nitrogen vacancy with an added hydrogen atom near the interface of Si₃N₄ deposited on the polar faces of GaN, 3.9 Å into the GaN from interface 1, the Ga face, (0001), of GaN against Si3N4 by r2SCAN (remark: one site in one model; not checked against measurements) => ΔEb (positive if bound) with respect to H_i 4.9 Å deep in the GaN, EF = E_CBM(GaN) 1.71 eV